Computed values

compound, space group, functional, formation energy [eV per atom]
rhombohedral Cd₄Hg₃S₆Se, #160, PET-MAD-S 1.6 (machine-learned potential), -0.57